DFT results

Crystal  Space group  Method  Atomic volume [Å^3/atom]
YGaTeO6  P-31c  r²SCAN  12
orthorhombic Mg2GaAsN4  Pmn21, #31  r²SCAN  12
Ba6PdAu2  Pnnm  r²SCAN  48
tetragonal CaCu2SiSe4  I-42m, #121  r²SCAN  23
SrPd4As2  P42/mnm  r²SCAN  18
tetragonal Lu2V2O7  I-4m2, #119  PBEsol  11
Na3Sr3Cd  Imm2  r²SCAN  42
cubic CuBC4N4  P-43m, #215  r²SCAN  16
CuInSnS4  Imma  r2SCAN+rVV10  21
hexagonal Bi2Ge2Te5  -  rev-vdW-DF2  31
monoclinic Al4TiO8  C2/m, #12  r2SCANh  10
tetragonal YThAs2  I41/amd, #141  r2SCAN+rVV10  26
Sr2Au3As  Fmmm  r²SCAN  25
monoclinic Ga2Se5  C2/m, #12  r2SCAN+D4  25
V6PdGa  Pm-3  r²SCAN  14
tetragonal MgGa2GeN4  I-42m, #121  r²SCAN  12